First-principles data

Compound  Symmetry  Method  Result
La₂Pr₂O₄Se₃  Amm2  r²SCAN  mean electron mass 0.28 electron masses
MgHf2Nb  P4/mmm  r²SCAN  interband ε2 (3 eV) 15; interband ε2 (5 eV) 11